{"formula": "CoTi₃Sn₂P₆O₂₄", "sg": "P1", "xc": "r2SCAN+U", "bulk modulus [GPa]": 51}
{"formula": "Tm3Ni6Al2", "sg": "Im-3m", "xc": "r²SCAN", "bulk modulus [GPa]": 116}
{"formula": "zirconium aluminum silicide Zr₂AlSi₂", "sg": "Immm", "xc": "r²SCAN", "bulk modulus [GPa]": 140}
{"formula": "Y₄CO₃", "sg": "P2/c", "xc": "r²SCAN", "bulk modulus [GPa]": 149}
{"formula": "Zr₂Ti₃Rh intermetallic", "sg": "R-3m", "xc": "r²SCAN", "bulk modulus [GPa]": 132}
{"formula": "AuScSnS3", "sg": "Pnma", "xc": "r²SCAN", "bulk modulus [GPa]": 53}
{"formula": "vanadium telluride V₂Te₃", "sg": "C2/m", "xc": "r2SCAN+rVV10", "bulk modulus [GPa]": 30}
{"formula": "C₁₂H₈N₄O", "sg": "Fdd2", "xc": "r2SCAN+rVV10", "bulk modulus [GPa]": 12}
{"formula": "MgRh₃Zn₂ intermetallic", "sg": "P4/mmm", "xc": "r²SCAN", "bulk modulus [GPa]": 166}
{"formula": "niobium palladium telluride Nb₂PdTe₆", "sg": "C2/m", "xc": "r2SCAN+rVV10", "bulk modulus [GPa]": 33}
{"formula": "Sr2RhPtAl4", "sg": "Amm2", "xc": "r²SCAN", "bulk modulus [GPa]": 62}
{"formula": "calcium yttrium selenide CaYSe₂", "sg": "R-3m", "xc": "r2SCAN+rVV10", "bulk modulus [GPa]": 69}